DFT results

Q: What does r2SCAN+U shifted to the HSE06 gap give for CrIrSbO$_{6}$ [#102]?
A: The RI (long-wavelength limit) is 2.59, the ε$_{∞}$ is 6.68, the refractive index n (λ = 589 nm) is 1.80, the zero-frequency electronic birefringence Δn(0) is 0.185, the birefringence (λ = 589 nm) is 0.202 and the direct absorption edge (α = 1 μm⁻¹) is 1.70 eV.

Task: estimate the r2SCAN shifted to the HSE06 gap result for Rb$_{2}$Li$_{3}$AlO$_{4}$ [#72].
Answer: RI (long-wavelength limit) 1.64, ε$_{∞}$ 2.69, refractive index n (λ = 589 nm) 1.66, zero-frequency electronic birefringence Δn(0) 0.021, birefringence (λ = 589 nm) 0.024 and V$_{d}$ 53

Q: What does r2SCAN shifted to the HSE06 gap give for CsCaAlF$_{6}$ [#74]?
A: The RI (long-wavelength limit) is 1.43, the ε$_{∞}$ is 2.03, the refractive index n (λ = 589 nm) is 1.43, the zero-frequency electronic birefringence Δn(0) is 0.004, the birefringence (λ = 589 nm) is 0.005 and the V$_{d}$ is 100.

Task: estimate the r2SCAN+rVV10 shifted to the HSE06 gap result for C$_{12}$H$_{26}$Cl$_{2}$N$_{2}$O$_{2}$ [#2].
Answer: RI (long-wavelength limit) 1.62, ε$_{∞}$ 2.63, refractive index n (λ = 589 nm) 1.63, zero-frequency electronic birefringence Δn(0) 0.018, birefringence (λ = 589 nm) 0.019 and V$_{d}$ 66

Task: estimate the r2SCAN+rVV10 shifted to the HSE06 gap result for C$_{14}$H$_{8}$Cl$_{5}$O$_{3}$PS [#2].
Answer: RI (long-wavelength limit) 1.77, ε$_{∞}$ 3.14, refractive index n (λ = 589 nm) 1.81, zero-frequency electronic birefringence Δn(0) 0.289, birefringence (λ = 589 nm) 0.320 and V$_{d}$ 28

Task: estimate the r2SCAN+rVV10 shifted to the HSE06 gap result for C$_{2}$H$_{5}$ClN$_{4}$ [#14].
Answer: RI (long-wavelength limit) 1.66, ε$_{∞}$ 2.76, refractive index n (λ = 589 nm) 1.68, zero-frequency electronic birefringence Δn(0) 0.165, birefringence (λ = 589 nm) 0.174 and V$_{d}$ 44

Q: What does r2SCAN shifted to the HSE06 gap+SOC give for Bi$_{2}$Mo$_{3}$O$_{12}$ (dibismuth trimolybdenum dodecaoxide) [#15]?
A: The RI (long-wavelength limit) is 2.32, the ε$_{∞}$ is 5.37, the refractive index n (λ = 589 nm) is 2.43, the zero-frequency electronic birefringence Δn(0) is 0.137, the birefringence (λ = 589 nm) is 0.169 and the V$_{d}$ is 15.

Task: estimate the r2SCAN+rVV10 shifted to the HSE06 gap result for Sn(IO$_{3}$)$_{4}$ (stannic iodate) [#2].
Answer: RI (long-wavelength limit) 2.04, ε$_{∞}$ 4.17, refractive index n (λ = 589 nm) 2.10, zero-frequency electronic birefringence Δn(0) 0.151, birefringence (λ = 589 nm) 0.169 and V$_{d}$ 24

Q: What does r2SCAN+rVV10 shifted to the HSE06 gap give for NaTlI2 [R-3m]?
A: The RI (long-wavelength limit) is 2.13, the ε$_{∞}$ is 4.54, the refractive index n (λ = 589 nm) is 2.24, the zero-frequency electronic birefringence Δn(0) is 0.072, the birefringence (λ = 589 nm) is 0.091 and the V$_{d}$ is 14.

Q: What does r2SCAN shifted to the HSE06 gap give for BiCu2VO6 [P-1]?
A: The RI (long-wavelength limit) is 2.20, the ε$_{∞}$ is 4.84, the refractive index n (λ = 589 nm) is 2.28, the zero-frequency electronic birefringence Δn(0) is 0.154, the birefringence (λ = 589 nm) is 0.194 and the V$_{d}$ is 18.

Q: What does r2SCAN shifted to the HSE06 gap+SOC give for Bi2Sn2O7 [Cc]?
A: The RI (long-wavelength limit) is 2.23, the ε$_{∞}$ is 4.97, the refractive index n (λ = 589 nm) is 2.32, the zero-frequency electronic birefringence Δn(0) is 0.028, the birefringence (λ = 589 nm) is 0.032 and the V$_{d}$ is 18.

Task: estimate the r2SCAN+rVV10 shifted to the HSE06 gap result for Hg$_{2}$Br$_{3}$F [#12].
Answer: RI (long-wavelength limit) 1.96, ε$_{∞}$ 3.85, refractive index n (λ = 589 nm) 2.03, zero-frequency electronic birefringence Δn(0) 0.253, birefringence (λ = 589 nm) 0.281 and V$_{d}$ 19

Q: What does r2SCAN+rVV10 shifted to the HSE06 gap give for (NH$_{4}$)$_{2}$NbCl$_{6}$ [#225]?
A: The RI (long-wavelength limit) is 2.02, the ε$_{∞}$ is 4.07, the refractive index n (λ = 589 nm) is 1.40, the direct absorption edge (α = 1 μm⁻¹) is 1.66 eV, the calculated excess of the optical onset over the energy gap is 0.22 eV and the direct absorption edge (α = 10 μm⁻¹) is 1.66 eV.

Q: What does r2SCAN shifted to the HSE06 gap+SOC give for IrSCl [#156]?
A: The RI (long-wavelength limit) is 2.84, the ε$_{∞}$ is 8.08, the refractive index n (λ = 589 nm) is 3.18, the zero-frequency electronic birefringence Δn(0) is 0.583, the birefringence (λ = 589 nm) is 0.744 and the direct absorption edge (α = 1 μm⁻¹) is 2.40 eV.

Task: estimate the r2SCAN shifted to the HSE06 gap result for La$_{2}$H$_{4}$Po [#166].
Answer: RI (long-wavelength limit) 2.77, ε$_{∞}$ 7.70, refractive index n (λ = 589 nm) 3.14, zero-frequency electronic birefringence Δn(0) 0.083, birefringence (λ = 589 nm) 0.102 and direct absorption edge (α = 1 μm⁻¹) 2.44 eV

Q: What does r2SCAN+U shifted to the HSE06 gap give for ZnMoF$_{5}$ [#14]?
A: The RI (long-wavelength limit) is 1.57, the ε$_{∞}$ is 2.47, the refractive index n (λ = 589 nm) is 1.59, the zero-frequency electronic birefringence Δn(0) is 0.018, the birefringence (λ = 589 nm) is 0.017 and the V$_{d}$ is 52.

Q: What does r2SCAN shifted to the HSE06 gap give for CsK$_{2}$BO$_{3}$ [#59]?
A: The RI (long-wavelength limit) is 1.64, the ε$_{∞}$ is 2.69, the refractive index n (λ = 589 nm) is 1.66, the zero-frequency electronic birefringence Δn(0) is 0.042, the birefringence (λ = 589 nm) is 0.046 and the V$_{d}$ is 47.

Q: What does r2SCAN shifted to the HSE06 gap give for BaSmTcN$_{4}$ [#11]?
A: The RI (long-wavelength limit) is 2.48, the ε$_{∞}$ is 6.13, the refractive index n (λ = 589 nm) is 2.64, the zero-frequency electronic birefringence Δn(0) is 0.141, the birefringence (λ = 589 nm) is 0.163 and the direct absorption edge (α = 1 μm⁻¹) is 3.04 eV.

Task: estimate the r2SCAN shifted to the HSE06 gap result for Tl$_{2}$Ba$_{2}$PbCu$_{2}$O$_{8}$ [#139].
Answer: RI (long-wavelength limit) 2.57, ε$_{∞}$ 6.61, refractive index n (λ = 589 nm) 4.40, zero-frequency electronic birefringence Δn(0) 0.051, birefringence (λ = 589 nm) 2.480 and direct absorption edge (α = 1 μm⁻¹) 1.73 eV

Task: estimate the r2SCAN+rVV10 shifted to the HSE06 gap result for Rb6AlSb3 [P21/m].
Answer: RI (long-wavelength limit) 2.60, ε$_{∞}$ 6.76, refractive index n (λ = 589 nm) 2.79, zero-frequency electronic birefringence Δn(0) 0.408, birefringence (λ = 589 nm) 0.440 and direct absorption edge (α = 1 μm⁻¹) 1.36 eV

Q: What does r2SCAN shifted to the HSE06 gap give for Cs$_{5}$Rb$_{3}$F$_{8}$ [#166]?
A: The RI (long-wavelength limit) is 1.49, the ε$_{∞}$ is 2.23, the refractive index n (λ = 589 nm) is 1.50, the zero-frequency electronic birefringence Δn(0) is 0.001, the birefringence (λ = 589 nm) is 0.001 and the V$_{d}$ is 79.

Q: What does r2SCAN+rVV10 shifted to the HSE06 gap give for C$_{15}$H$_{19}$NO [#2]?
A: The RI (long-wavelength limit) is 1.77, the ε$_{∞}$ is 3.12, the refractive index n (λ = 589 nm) is 1.84, the zero-frequency electronic birefringence Δn(0) is 0.399, the birefringence (λ = 589 nm) is 0.523 and the direct absorption edge (α = 1 μm⁻¹) is 3.55 eV.

Q: What does r2SCAN+rVV10 shifted to the HSE06 gap give for Ga$_{2}$SbTe$_{4}$Cl$_{7}$ [#14]?
A: The RI (long-wavelength limit) is 2.42, the ε$_{∞}$ is 5.87, the refractive index n (λ = 589 nm) is 2.69, the zero-frequency electronic birefringence Δn(0) is 0.273, the birefringence (λ = 589 nm) is 0.238 and the direct absorption edge (α = 1 μm⁻¹) is 1.92 eV.

Task: estimate the r2SCAN shifted to the HSE06 gap result for SrMgH$_{4}$ [#36].
Answer: RI (long-wavelength limit) 1.90, ε$_{∞}$ 3.59, refractive index n (λ = 589 nm) 1.96, zero-frequency electronic birefringence Δn(0) 0.016, birefringence (λ = 589 nm) 0.022 and V$_{d}$ 21